Compound, Symmetry, Case, Functional, Result
3C-SiC, F-43m, O on the C site (O_C), HSE06, "minimum O–Si interatomic distance in charge state 0 1.98 Å; O off-site displacement, q = 0 0.04 Å"
GeSi3, P-4m2, "interstitial O, an ordered alloy", r2SCAN, minimum O–Si interatomic distance in charge state 0 1.63 Å
zinc-blende Ge0.5Si0.5, -, O interstitial (O_i), HSE06, minimum O–Si interatomic distance in charge state 0 1.61 Å